r2SCAN+rVV10 gives the band of the bend of SiH bonded to three Si (6 modes per cell) at the reacting site before the step SiHCl3(g) → SiCl3* + H* (at two bonded surface atoms (bare Si and bare Si)) on H-terminated Si(110) (apart from the reaction site) (1.3 nm² cell) (remark: not checked against measurements; this method's intensities are noisy on Si and Ge, and weak ones by twofold or more) an IR intensity per cell from the dynamic dipole normal to the surface of 3.1 km/mol. DFT (PBEsol) gives the band of the umbrella of CH3 bonded to N (mixed with the antisymmetric deformation of CH3 bonded to N; 4 modes per cell) at the reacting site before the step O-H* + O-Hf(C5H5)(NMe2)2* → (O)2Hf(C5H5)(NMe2)* + HNMe2 (earlier: HfCp(NMe2)3 binds at O-H and loses NMe2 as HNMe2) on a-SiO<sub>2</sub> terminated by OH at an areal density of 4.1 nm⁻² (1.5 nm² cell) (remark: not checked against measurements; one small patch, and a learned potential made the glass) an IR intensity per cell from the dynamic dipole normal to the surface of 4.3 km/mol.